Compound  Space group  System  Method  Nearest-neighbour Ca–O distance, charge state +1 [Å]  Displacement of Ca from the lattice site in charge state +1 [Å]  Nearest-neighbour Ca–O distance, charge state -1 [Å]  Displacement of Ca from the lattice site in charge state -1 [Å]
hexagonal La2O3  P-3m1  Ca on La's site  DD-RSH-CAM  2.24  0.30  2.29  0.17